Calculated properties

At the TASK level, a missing O atom near the interface of SiO2 with 4H-SiC(11-20) (interface 2, depth 4.7 Å into a-SiO2, 2 silicon neighbors) (remark: one site in one model; one charge is only metastable; the same calculation in HSE06 missed its lab check) shows a transition level above valence band of 4H-SiC (+1/0) of -0.54 eV.